Simulation summary

Within HSE06, V_{Ge} in zinc-blende Si0.5Ge0.5 (an ordered alloy, charge -1, spin 1/2, about Cs symmetry, nucleus: Ge with 4 Si at 2.40 to 2.47 Å, 5.62 Å from the atom with the most spin) (remark: a lower, rearranged state exists; the state is in doubt; the ground state is unsure; the isotropic part lacks core polarization) is found to have an isotropic ⁷³Ge hyperfine coupling a of -24.8 MHz and an axial ⁷³Ge hyperfine coupling b (A∥ = a + 2b) of -2.94 MHz.